DFT results

loss of one H atom from adsorbed CH2CHCHCHO to the Ru(0001) surface, leaving CH2CHCHCO* and H*
functional: r²SCAN+rVV10//rev-vdW-DF2
remark: not checked against measurements
ΔrE for separately adsorbed species: -0.36 eV